First-principles data

| Compound | System | Theory | Remark | Transition-state energy relative to the separated reactants [eV] | Activation barrier from the adsorbed state [eV] |
|---|---|---|---|---|---|
| bare Co(0001) | reaction [C4H9O3P]H* + Ru(EtCp)2 → [C4H9O3P]Ru(EtCp)* + EtCpH (Ru(EtCp)2 = bis(ethylcyclopentadienyl)ruthenium) at a full inhibitor layer of butylphosphonic acid (bound by BuPO3H2 → PC4H10O3* + ½ H2; 5.4 per nm²), less one molecule per cell,, 1.47 nm² cell | r²SCAN+rVV10 | not checked against measurements; from a constrained structure, not a true saddle | 3.28 | 3.89 |